DFT results

A neutral zinc antisite on the copper site in BaCuZnAl [R3m, #160] (32-atom simulation cell, with respect to the elemental phases) was studied in DFT (PBEsol), where its defect formation energy equals 0.08 eV. A neutral Nb vacancy (site 1 of 2) in TiNb4WC4 [P-1] (30-atom cell, from the pure elements) was studied in r2SCAN meta-GGA, where its defect formation energy equals 4.25 eV.